DFT results

* Nb6Ni7 in R-3m: r2SCAN modulus of rigidity 103 GPa, Young's modulus 265 GPa